At the DFT-PBE level, substitutional indium on the germanium site in ordered Ge0.5Si2.5N4 (R-3m, no. 166) (1 out of 4) (remark: doubtful) shows a total magnetic moment per cell of 0.404 Bohr magnetons and a maximum atom-resolved spin moment of 0.031 Bohr magnetons.

According to revPBE, substitutional lead on the indium site in chalcopyrite silver indium selenide (1 out of 8) (remark: doubtful: the moment doesn't fit the electron count, so bands are partly filled on this k-mesh) has a total magnetic moment per cell of 0.501 Bohr magnetons and a maximum atom-resolved spin moment of 0.057 Bohr magnetons.

At the DFT-r2SCAN level, a neutral hafnium monovacancy in ordered Hf0.5Ti0.5O2 (Pmc21, no. 26) (24-atom supercell) shows a total magnetic moment per cell of 2 Bohr magnetons and a maximum atom-resolved spin moment of 0.757 Bohr magnetons.

At the DFT (LDA) level, a neutral gallium monovacancy in calcite-type gallium borate (R-3c, no. 167) (40-atom supercell) shows a total magnetic moment per cell of 3 Bohr magnetons and a maximum atom-resolved spin moment of 0.337 Bohr magnetons.